DFT results

compound; system; theory; remark; E_ads − E_ads(clean surface), positive if weaker [eV]
SiH(CH3)3 adsorbed on Mo(110) with an Cl precoverage of 8.0 nm⁻²; A = 1.12 nm²; RPBE//rev-vdW-DF2; "the same calculation in rev-vdW-DF2 missed its lab check on clean surfaces; an adsorbed state may be short-lived; it may split as it lands"; -0.18
CH2CH2OH adsorbed on the Ru(0001) surface with 1.9 preadsorbed Cp ligands per nm²; A = 1.59 nm²; r2SCAN+rVV10//rev-vdW-DF2; "the same calculation in rev-vdW-DF2 missed its lab check on clean surfaces; the clean surface's cell may differ in width"; 0.17
Rh(CO)2 adsorbed on Rh(111) with an I precoverage of 2.5 nm⁻²; A = 1.57 nm²; RPBE//rev-vdW-DF2; "the same calculation in rev-vdW-DF2 missed its lab check on clean surfaces; a ligand is bound by another atom than usual; the clean surface's cell may differ in width"; 0.12
Ir(C2H4)2(acac) adsorbed on Ir(111) precovered with 2.5 acac per nm²; 1.61 nm² cell, acac: acetylacetonate; RPBE//rev-vdW-DF2; "the same calculation in rev-vdW-DF2 missed its lab check on clean surfaces; it may split as it lands; it binds differently on the clean surface"; 0.20